[PBE0] LiPbGaF6 (space group P-31c): calculated direct band gap = 7.44 eV, volumetric mass density = 5.33 g cm⁻³